Computed values

Sr5Se2S2Te (space group Immm)
functional: HSE
calculated min. direct gap: 3.027 eV

C2H8FNOGe (space group P-1), at 4.5 GPa
functional: LDA
calculated min. direct gap: 4.250 eV